Calculated properties

crystal  symmetry  case  method  result
In2PAs  P-4m2  external pressure of 4 GPa  LDA  volume 24.5 Å³/atom
TiTaNbN3  Imm2  -  PBEsol  formation energy -1.45 eV/atom
SrMgGe  F-43m  keeping the CaMgGe lattice  vdW-DF-cx  calculated smallest direct gap 1.048 eV
SnPtS2Se2  P-3m1  -  PBE+D3(BJ)  density of states within about 0.2 eV of the Fermi level 0.114 states/eV per atom